DFT results

* Zr2HfTi3O2 (Imm2): DFT-PBEsol longitudinal speed of sound in a polycrystal 5.992 km/s, transverse speed of sound in a polycrystal 3.423 km/s, elastic Debye temperature 458.7 K